| Formula | System | Method | Remark | ΔE_rem (minimum over sites found, any ligands supplied by the surface) [eV] |
|---|---|---|---|---|
| Br-covered Si(111) at 15.6 Br atoms/nm², starting from the clean (2×2) reconstruction with adatoms and rest atoms | removal of one surface atom as SiBr2(g), A = 1.53 nm² per surface cell | HSE06//r²SCAN+rVV10 | not checked against measurements; a rebuilt layer, which a real surface needn't reach; an upper bound | 1.41 |